Simulation summary

AgSn [Pmma] was studied in HSE06 (remark: doubtful: it includes the strain energy of another functional's geometry), where its E_form equals 0.13 eV per atom.

Within MACE-MPA-0 (machine-learned potential), AsSeO [I4/mmm] is found to have an E_form of -0.37 eV per atom.

ZrTa2W3 [P2/m, monoclinic] was studied in HSE06, where its E_form equals 0.09 eV per atom.

Hf2WSSe5 [P3m1, trigonal] was studied in HSE06 (remark: doubtful: it includes the strain energy of another functional's geometry), where its E_form equals -1.08 eV per atom.

PdAg2Ga [Fmmm, orthorhombic] was studied in GGA-PBEsol, where its E_form equals -0.22 eV per atom.

HfNbGe2 [Imm2] was studied in r²SCAN, where its E_form equals -0.24 eV per atom.

Within LDA, HfPtNiAl [F-43m, cubic] is found to have an E_form of -0.84 eV per atom.

InSb3STe2Se3 [Cm, monoclinic] was studied in rVV10, where its E_form equals -0.27 eV per atom.

HgSb2S4 [C2/m, monoclinic] was studied in TPSS (remark: doubtful: it includes the strain energy of another functional's geometry), where its E_form equals -0.24 eV per atom.

Within r²SCAN, SiSe2 [I-42d, tetragonal] is found to have an E_form of -0.51 eV per atom. When SiSe2 (phase not stated) is measured, the formation enthalpy is -177.6 kJ/mol, or -0.6136 eV/atom (single crystal, 298.15 K, fluorine combustion calorimetry).

SrYZn4 [Immm, orthorhombic] was studied in rev-vdW-DF2, where its E_form equals -0.32 eV per atom.

Within r2SCAN+D3(BJ), Ti3TeO5 [P31m, trigonal] is found to have an E_form of -2.74 eV per atom.